rhombohedral Ge3As2Te6 (R-3m, rhombohedral) by r²SCAN + spin-orbit coupling (remark: The undoped crystal's own electrons and holes change the coefficient by 10 μV/K or more up to 10¹⁸ per cm³ at 300 K, up to 10¹⁹ at 600 K and up to 10²⁰ at 900 K, and the second set's often at heavier doping and lower temperature too. Those values hang on the gap, and on giving electrons and holes the same relaxation time. r2SCAN usually makes a gap too narrow) → intrinsic a-axis thermopower at 300 K 48 uV/K, intrinsic a-axis thermopower at 600 K 44 uV/K, intrinsic a-axis thermopower at 900 K 12 uV/K
tetragonal CdCuAgSiTe4 (I-4, tetragonal) by r²SCAN + spin-orbit coupling (remark: The undoped crystal's own electrons and holes change the coefficient by 10 μV/K or more up to 10¹⁸ per cm³ at 600 K and up to 10¹⁹ at 900 K, and the second set's often at heavier doping and lower temperature too. Those values, of which some even have their sign reversed, hang on the gap, and on giving electrons and holes the same relaxation time. r2SCAN usually makes a gap too narrow. HSE06 gives these bands a gap of 0.96 eV) → Seebeck coefficient α at 300 K without doping -558 uV/K, Seebeck coefficient α at 600 K without doping -270 uV/K, Seebeck coefficient α at 900 K without doping -179 uV/K